Computed values

We ran optB88-vdW//rev-vdW-DF2 on loss of one H atom from adsorbed SiH$_2$F to the surface, forming SiHF* and H*, on Si-terminated NbSi$_2$(10$\bar{1}$2) (remark: not checked against measurements; the surface itself rearranges) and found that its reaction energy (each species adsorbed separately) is -0.37 eV.